First-principles data

At the r2SCAN level, a P_i center in niobium disilicide (space group P6222) (P absorbed from P2 gas into its preferred site, coordinated to 4 Si and 4 Nb) (remark: not checked against measurements) shows a dissolution energy neglecting zero-point vibrations of 2.03 eV and a heat of solution with zero-point correction of 2.08 eV.